Calculated properties

Li5Ge2BO8 (P1) by B3LYP -> net magnetic moment μ 0.00 μB/atom
VMnCo3Si (R3m) by r2SCAN -> density 7.20 g/cm³, ΔE vs. competing phases 116 meV per atom, E_coh per atom 4.73 eV/atom, DOS at the Fermi level 0.79 per eV per atom
RbKLiAlAs2 (Cmce), (010)-oriented surface by r2SCAN+rVV10 -> semilocal electron affinity χ = E_vac − EC -0.25 eV, ionisation potential from a semi-local functional 1.73 eV
YScMg14 (P4/mmm) by r2SCAN -> formation energy -0.02 eV/atom
WMo2S14 (P312) by HSE06+D3 -> calculated direct gap Eg^dir 2.39 eV, density 3.53 g/cm³
BaLa3Cu4O12 (Im-3) by r2SCAN -> formation energy -2.08 eV/atom
Zr2ZnN (C2/m), (13-1)-oriented surface by LDA -> E_surf 1.60 J m⁻²
Na7Ca3Mo6O25 (P-6) by r2SCAN+U (remark: the magnetic order is undecided) -> largest local moment 0.90 μB, saturation magnetisation μ_0M_s 0.02 T, E(lowest non-FM order) − E(FM) 0.0 meV per magnetic atom
Y10O9(O2)6 (C2/m) by r2SCAN+rVV10 -> net magnetic moment μ 0.00 μB/atom
Cu6PtO8 (P2/m) by r2SCAN -> volume per atom 12.2 Å³/atom
Tl2GaAlTe4 (I-42m) by r2SCAN+rVV10 -> density 6.82 g/cm³, ΔE vs. competing phases 1 meV per atom, E_coh per atom 3.16 eV/atom
NaCo2O4 (R-3m) by r2SCAN (remark: the magnetic order is undecided) -> E(lowest non-FM order) − E(FM) -1 meV per magnetic atom
CsPa3O2N4 (P21/c) by r2SCAN+rVV10 -> formation energy -2.38 eV/atom
Sc2Zr7N10 (P63/mmc), (0001) surface by r2SCAN -> work function Φ 5.70 eV
La4N2F (P-3m1) by PBEsol -> density 6.84 g/cm³, ΔE vs. competing phases 23 meV per atom, DOS at the Fermi level 0.63 per eV per atom
KSc21B24Sb6N6 (P-62m) by r2SCAN -> density 4.31 g/cm³, ΔE vs. competing phases 66 meV per atom, E_coh per atom 5.88 eV/atom, DOS at the Fermi level 0.24 per eV per atom